barium aluminum tantalate (Fm3̄m, No. 225) was studied in hybrid DFT (HSE06) (remark: doubtful), where its hole mass (harmonic mean over directions) equals 1.185 m_e.

Within PBEsol+SOC, CsAcF₄ (P4/mmm, No. 123) (remark: doubtful) is found to have a hole mass (harmonic mean over directions) of 3.653 m_e.